Calculated properties

## CaAu4In (space group No. 63)
r2SCAN results
field gradient Vzz (Ca): 1.11 ×10²¹ V/m²
field gradient's asymmetry (Ca): 0.37
quadrupole coupling size (Ca): 1.09 MHz
highest NQR line (Ca): 0.231 MHz
field gradient Vzz (In): -9.34 ×10²¹ V/m²
field gradient's asymmetry (In): 0.94

## Ta4Rh2N (space group Fd-3m)
r2SCAN results
electrons per atom (filled shells, Ta 5d): 3.8
band centre from the Fermi level (filled shells, Ta 5d): -2.98 eV
electrons per atom (filled shells, Rh 4d): 8.2
band centre from the Fermi level (filled shells, Rh 4d): -3.52 eV
electrons per atom (filled shells, N 2p): 4.1
band centre from the Fermi level (filled shells, N 2p): -6.44 eV